Calculated properties

gas-phase dissociative ionization e⁻ + SnMe3(CF3) → SnMe2(CF3) + CH3⁺ + 2 e⁻
functional: B2GP-PLYP-D3(BJ)//ωB97X-D3(BJ)
remark: not checked against measurements
thermochemical threshold energy at 0 K: 12.73 eV

FSG dielectric (SiOF) with [F] = 7 at.% (Si36F8O68), reaction Si-F + H2 → Si-H + HF of one molecule with one Si-F bond, at one 1.59 Å bond picked as typical, with the attacked Si bonded to 1 F and 3 O, and the leaving F to 1 Si
functional: r²SCAN+rVV10
remark: this method missed its lab check on reaction energies; the glass is a bond-switching model
reaction energy (from the free gas and the empty glass, with the by-product removed to the gas, negative if favourable): 1.51 eV